DFT results

formula & symmetry & system & method & result \\
\hline
PdTiNi2Ge2 & P-6m2 & on the lattice of PdCoNi2Ge2 & DFT-r2SCAN & mean nearest-neighbor separation 2.402 angstrom; avg. NN distance at the Ti site (11 neighbors) 2.568 angstrom \\
NiSi & Pmmn & +1.12% shear strain between [001] and [010] & DFT-HSE06 & N(E) within ~0.2 eV of EF 0.186 states/eV per atom; Fermi-surface average of vF 8.399 10⁵ m/s \\
HfZrSnSe₆ & P3m1 & - & DFT-r2SCAN & volume 25.1 Å³ per atom \\
PtPd₃Ni₄ & I4/mmm & (001) plane strained biaxially by +1.5% & EAM (force field) & strain energy Es 1.957 meV per atom; average in-plane stress (tensile positive) 1.542 GPa \\
Co₄Ni₃ & Cm & - & PET-OMat-S (machine-learned potential) & lowest Γ-point phonon frequency excluding acoustic modes (imaginary reported as negative) 156.8 1/cm \\
Cr₃Ni & Pm3̄n & (001) plane strained biaxially by +1% & r²SCAN+rVV10 & volume 11.1 Å³ per atom \\
HfMnAu6 & C2/m & - & DFT-PBEsol & N(E) within ~0.2 eV of EF 0.407 states/eV per atom; spin polarization ratio near the Fermi energy -14.00 %; Voigt–Reuss–Hill shear modulus 41.91 GPa; Hill-averaged Young's modulus 116.0 GPa; largest atomic spin magnetic moment 4.119 μB; Poisson's ratio (Voigt–Reuss–Hill average) 0.384 \\
HMnOI & Pmc21 & -3% biaxial strain in the (010) plane, other dimensions held & DFT-PBEsol & net spin moment 0.00 μ_B/atom \\
W4Se5Te3 & Cm & - & r²SCAN+D3(BJ) & shortest Te–neighbor distance in the first coordination shell 2.711 angstrom; longest Te bond length in the first coordination shell 2.720 angstrom \\
Li₄HF₃ & Pm3̄m & ε_[111] = +0.75%, uniaxial & DFT-PBEsol & volume 8.1 Å³ per atom \\
Fe₂Pd₂Ni₅ & C2/m & (010) plane strained biaxially by +3% & PBEsol+DMFT & maximum long-time d-shell magnetic moment in the paramagnetic phase 2.661 μB; largest equal-time local magnetic moment of any d shell 2.845 μB \\
CuHg₂GaSe₃S & Cc & - & DFT-PBEsol & energy difference ΔE with respect to the Cm arrangement having 67% dissimilar-atom pairs -1.026 meV per atom \\
Ag₇Cu & Pmmm & - & PET-OMAD-S (machine-learned potential) & bulk modulus B 118 GPa \\
LaBiCu₂O₄ & P3̄m1 & with the lattice vectors of LaYCu₂O₄ & SevenNet-l3i5 (machine-learned potential) & bulk modulus B 129 GPa \\
Ti₃Pb & Pm3̄m & - & EAM (force field) & volume 21.8 Å³ per atom \\
La₄Al₃Cd & C2/m & - & rev-vdW-DF2 & volume 27.4 Å³ per atom \\